First-principles data

| Formula | System | Theory | Remark | Wave number (harmonic) [cm⁻¹] |
|---|---|---|---|---|
| (101) surface of α-cristobalite SiO2 with 4.9 Q³ silanols/nm² | band of the Si-O stretch of OH bonded to Hf and Si (one mode per cell) at the reacting site after the step O-H* + Hf(OEt)4 → O-Hf(OEt)3* + EtOH, simulation cell of 1.6 nm² | DFT (PBEsol) | such values missed their lab check in r2SCAN+rVV10; the product may have lower forms | 869 |
| InGaZnO4 (amorphous, surface OH: 6.9 nm⁻²) | band of the bend of OH bonded to Ga and In (the lower in wavenumber of 2 such; one mode per cell) at the reacting site after the step O-H* + Si(OEt)4 → O-Si(OEt)3* + EtOH, simulation cell of 1.2 nm² | rev-vdW-DF2 | such values missed their lab check in r2SCAN+rVV10; one small patch, and a learned potential made the glass; the product may have lower forms; less sure, as it couples to atoms that were held | 418 |
| β-Si3N4(0001) with 6.0 NH2/nm² and 6.0 NH/nm² | band of the bend of CH bonded to two C (mixed with the skeletal bend at C bonded to two C and Si; the 8th highest in wavenumber of 9 such; one mode per cell) at the reacting site after the step N-H* + SiPh(OMe)3 → N-SiPh(OMe)2* + MeOH, simulation cell of 1.5 nm² | DFT (PBEsol) | such values missed their lab check in r2SCAN+rVV10; the product may have lower forms | 729 |